Simulation summary

Task: estimate the HSE06 hybrid DFT result for AgCr₄MnSe₈ [F4̄3m].
Answer: density of electronic states g(E) within roughly 0.4 eV on either side of the Fermi level 0.190 states/eV per atom, spin polarization near EF 63.46 % and largest local magnetic moment (spin contribution) 4.405 Bohr magnetons